* gaseous InF3(PMe3)⁻, doublet, anion of: trifluoro(trimethylphosphine)indium: ωB97X-D3(BJ) zero-point energy 3.224 eV
* gaseous AsH2(NEtMe)⁻, doublet, anion of: (ethylmethylamino)arsine: ωB97X-D3(BJ) (remark: the ion is at best metastable) zero-point energy 3.309 eV
* gaseous GeHF2⁺, singlet, cation of: difluorogermyl radical: ωB97X-D3(BJ) zero-point energy 0.334 eV
* gaseous RuOF4⁺, doublet, cation of: tetrafluorooxoruthenium: ωB97X-D3(BJ) zero-point energy 0.387 eV, lowest harmonic wavenumber 101 cm-1, highest harmonic wavenumber 1201 cm-1
* gaseous Rh(dmae)⁺, doublet, cation of: (2-dimethylaminoethoxo)rhodium: ωB97X-D3(BJ) zero-point energy 4.006 eV
* gaseous W(PH3)⁻, quartet, rearranged, anion of: (phosphine)tungsten: ωB97X-D3(BJ) zero-point energy 0.557 eV, lowest harmonic wavenumber 280 cm-1, highest harmonic wavenumber 2298 cm-1
* gaseous Au(C2H4)⁺, singlet, cation of: (ethylene)gold: ωB97X-D3(BJ) zero-point energy 1.477 eV, lowest harmonic wavenumber 345 cm-1, highest harmonic wavenumber 3266 cm-1
* gaseous InMe2(NMe3)⁻, singlet, anion of: dimethyl(trimethylamine)indium: ωB97X-D3(BJ) zero-point energy 5.167 eV